Simulation summary

Q: What does HSE06-D3(BJ)//r2SCAN+rVV10 give for the etch step (*Si)2(*SiH)Si(OH) + HCl(g) → (*Si)(*SiH)SiCl(OH) + *SiH (HCl breaking the Si-Si back bond) on Si(100)-(2×1):H,OH in which every dimer carries one OH and one H and every OH sits on the same side of the row (1.18 nm² surface cell) (remark: not checked against measurements)?
A: The adsorption energy before reaction (negative if bound) is -0.54 eV, the energy of the product relative to the separated reactants is -0.41 eV and the energy of reaction at the most stable site found, referenced to the separated reactants is -0.51 eV.